Calculated properties

a 6-layer stack of BN in Ab Bc Ca Ab Ca Ab stacking, sites lettered from the bottom, anions in capitals / rev-vdW-DF2 with spin-orbit coupling (remark: not checked against measurements) / fraction of the CBM probability density in layer 5 from the bottom: 13 % / fraction of the CBM probability density in layer 6 from the bottom: 3 %
stack of 6 MoS2 monolayers in AbA BcB AbA CaC BcB CaC order, sites lettered from the bottom, anions in capitals / rev-vdW-DF2 with spin-orbit coupling (remark: not checked against measurements) / fraction of the CBM probability density in layer 5 from the bottom: 42 % / fraction of the CBM probability density in layer 6 from the bottom: 14 %